[r²SCAN] SrAl2Si2O8 (P-3c1): energy separation ΔE to the next valence band = 0.00 eV
[r2SCAN+rVV10] ordered Mg₀.₂₅Cd₀.₇₅Cl₂ (R-3m): energy separation ΔE to the next valence band = 0.00 eV
[r²SCAN] Li2ThP2 (P-3m1): energy separation ΔE to the next valence band = 0.00 eV
[r²SCAN] Ho2O2S (P-3m1): energy separation ΔE to the next valence band = 0.00 eV
[r²SCAN] CdAlIO₆ (P-31c): energy separation ΔE to the next valence band = 0.00 eV
[r2SCAN+rVV10] K₃In₃SnS₈ (R-3m): energy separation ΔE to the next valence band = 0.00 eV
[r2SCAN+rVV10] Cs₂KAsCl₆ (Fm-3m): energy separation ΔE to the next valence band = 0.91 eV
[r2SCAN+rVV10] C16H11Cl3O5 (P-1): energy separation ΔE to the next valence band = 0.07 eV
[r²SCAN] BaSc₂S₄ (Cmcm): energy separation ΔE to the next valence band = 0.00 eV
[r²SCAN] PbCdGeO₅ (C2/c): energy separation ΔE to the next valence band = 0.03 eV
[r²SCAN] Ba₂PtHfO₆ (Fm-3m): energy separation ΔE to the next valence band = 0.00 eV
[r2SCAN+rVV10] Ho2Te3 (Fddd): energy separation ΔE to the next valence band = 0.00 eV
[r²SCAN] NaCa₂InF₈ (Pmmm): energy separation ΔE to the next valence band = 0.48 eV
[r²SCAN] γ0-Li₂ZnSiO₄: energy separation ΔE to the next valence band = 0.00 eV
[r²SCAN] K3PtIn3O8 (R-3m): energy separation ΔE to the next valence band = 0.00 eV
[r²SCAN] SrThN₂ (P6₃/mmc): energy separation ΔE to the next valence band = 0.30 eV
[r²SCAN] KY(CN2)2 (Pbcn): energy separation ΔE to the next valence band = 0.00 eV
[r2SCAN+rVV10] LiPF (P-3m1): energy separation ΔE to the next valence band = 0.64 eV
[r2SCAN+rVV10] K2Se5 (C2/m): energy separation ΔE to the next valence band = 0.98 eV
[r2SCAN+rVV10] Ba₈Bi₄OF₂ (I4/mmm): energy separation ΔE to the next valence band = 0.00 eV
[r2SCAN+rVV10] Rb2HgSnSe4 (I-42m): energy separation ΔE to the next valence band = 0.00 eV
[r²SCAN] NaPbIF₂ (Cmcm): energy separation ΔE to the next valence band = 0.00 eV
[r²SCAN] CaCeN₂ (R-3m): energy separation ΔE to the next valence band = 0.02 eV
[r2SCAN+rVV10] C₁₀H₁₃BrO₄S (P-1): energy separation ΔE to the next valence band = 0.00 eV